Calculations on Ca2 Ga3 Ge1 (space group Pmm2) with r2SCAN meta-GGA yield a mean atomic volume of 22.6 A^3/atom.